At the r2SCAN meta-GGA level, monoclinic Ba3Au4Sn2 (space group #12) shows a net magnetization of 0.014 T and a spin polarization at EF of -35 %.
According to r2SCAN meta-GGA, La3Rh2Pt7 (space group R-3m) has a real relative permittivity (n² − k²) at 633 nm of -5.9 and an ε2 at 633 nm of 27.
According to r²SCAN+rVV10, orthorhombic BaSnS3 (space group #63) has a number of electrons in occupied 5p states per Ba atom of 6.0, a VBM-referenced center of mass of the occupied Ba 5p partial DOS of -12.05 eV, a number of electrons in occupied 5s states per Sn atom of 1.2, a VBM-referenced center of mass of the occupied Sn 5s partial DOS of -8.02 eV, a number of electrons in occupied 5p states per Sn atom of 2.0 and a number of electrons in occupied 3p states per S atom of 4.9.
At the r2SCAN meta-GGA level, SrCa2LaPd (space group P4/mmm) shows a Vzz at the Sr nucleus of 1.61 ×10²¹ V/m², an asymmetry parameter η of the Sr EFG tensor of 0.00, a Sr NQCC (absolute value) of 11.9 MHz, a highest NQR transition frequency for Sr of 1.98 MHz, a Vzz at the Ca nucleus of -4.69 ×10²¹ V/m² and an asymmetry parameter η of the Ca EFG tensor of 0.10.
According to r2SCAN meta-GGA, rhombohedral Sr4Ce3PaN8 (space group #166) has a number of electrons in occupied 5f states per Pa atom of 1.4, a centroid of the occupied Pa 5f PDOS (EF = 0) of -2.39 eV, a number of electrons in occupied 2p states per N atom of 4.2 and a centroid of the occupied N 2p PDOS (EF = 0) of -2.66 eV.
According to r²SCAN+U+rVV10, LiTi2I6 (space group P-1) has a number of electrons in occupied 3d states per Ti atom of 2.6, a VBM-referenced center of mass of the occupied Ti 3d partial DOS of -1.78 eV, a number of electrons in occupied 5p states per I atom of 5.4 and a VBM-referenced center of mass of the occupied I 5p partial DOS of -2.80 eV.
According to r2SCAN meta-GGA, orthorhombic Ce2Zn5Pb (space group #63) has a bare intraband plasma frequency ħω_p of 2.40 eV, a minimum unscreened plasma energy over polarizations of 1.41 eV, an energy of the lowest plasmon mode of 12.52 eV, a plasmonic quality factor −ε1/ε2 at 633 nm of 0.05, a fraction of incident sunlight absorbed by an opaque specimen of 44 % and a daylight transmission at 10 nm thickness of 25 %.
At the r2SCAN meta-GGA level, orthorhombic Rh2Pd2Pt (space group #63) shows a volume per atom of 14.5 Å³ per atom.